Task: estimate the RPBE on rescaled rev-vdW-DF2 geometries result for inward hopping of O at the Cu (100) facet (1.7 O atoms/nm², from the lowest-energy site within 2.15 Å below the surface to the lowest-energy site at a depth of 2.15–4.3 Å).
Answer: overall activation energy (no ZPE) 0.24 eV

Task: estimate the LDA result for Nb- and N-doped o-HfO2 (Pca2₁), Nb on 6.25% of cation sites and N on 3.12% of anion sites (σ = 0, Hf30Nb2O62N2 SQS (one configuration), homogeneous P reversal through Pbcm, O anions traversing the metal planes) (remark: not checked against measurements).
Answer: ferroelectric switching energy barrier 161.7 meV per formula unit, energy difference between the reversed and initial states at fixed dopant positions 4.4 meV per formula unit and P_sp (half the switching charge along c) 67.0 μC cm⁻²

Task: estimate the harmonic transition-state theory on RPBE//rev-vdW-DF2 result for cleavage of adsorbed OH into coadsorbed H and O on an Ru(0001) surface with a preexisting O coverage of 11.8 nm⁻² (supercell area of 1.02 nm²) (remark: the layer rearranges into a higher form than its reference, and a lower one may exist).
Answer: log10(k_1/s⁻¹), forward step, T = 200 °C -0.5, log10(k_1/s⁻¹), forward step, T = 300 °C 1.9, log10(k_1/s⁻¹), forward step, T = 400 °C 3.5 and log10(k_rev/s⁻¹) at 300 °C, per site at unit coverages 6.0

Q: What does r2SCAN+SOC give for Ti2InC in P63/mmc (remark: not checked against measurements)?
A: The Sharvin conductance per unit area through the (0001) plane is 0.140 ×10¹⁵ S/m², the Sharvin conductance per unit area through the (10-10) plane is 0.465 ×10¹⁵ S/m², the Sharvin conductance per unit area through the (11-20) plane is 0.436 ×10¹⁵ S/m², the Sharvin conductance per unit area through the (10-11) plane is 0.460 ×10¹⁵ S/m² and the ⟨G/A⟩ in the ballistic limit, averaged over all plane normals is 0.378 ×10¹⁵ S/m².